DFT results

formula & space group & theory & heat of formation [eV per atom] & expt. \\
\hline
KPb2 & I4/mcm & DFT (PBE) & -0.01 & - \\
NaCo2RuO6 & R-3 & r2SCAN+rVV10 & -1.37 & - \\
monoclinic ZrI2 & Cm & r2SCAN+D3 & -0.99 & ZrI2 (phase not stated): formation enthalpy -259 kJ/mol (298 K) \\
ThRhSn & P-62m & DFT (r2SCAN) & -0.98 & - \\
Cs2AgSbBr6 double perovskite & Fm-3m & HSEsol & -1.19 & - \\
AlGdO3 perovskite & Pnma & r2SCAN+rVV10 & -3.66 & formation enthalpy -1785 kJ/mol (perovskite, 298 K) \\
wolframite-type TaScO4 & P2/c & DFT (r2SCAN) & -3.49 & - \\
tetragonal Ni2TlSe2 & I4/mmm & DFT (r2SCAN) & -0.31 & - \\
tetragonal Al2BeTe4 & I-4 & r2SCAN+rVV10 & -0.51 & - \\
monoclinic PtCo2 & C2/c & DFT (r2SCAN) & -0.07 & - \\
orthorhombic AlCuRa2S4 & Fddd & hybrid DFT (HSE06) & -1.58 & - \\
cubic Co5Zr & F-43m & DFT (PBE) & -0.15 & - \\